Simulation summary

At the optB88-vdW level, Ba7CaCd2 [P1] (remark: doubtful: it includes the strain energy of another functional's geometry) shows a ΔE_mix vs. I4/m Ca4Cd and I4/m Ba4Cd of 6.034 meV per atom.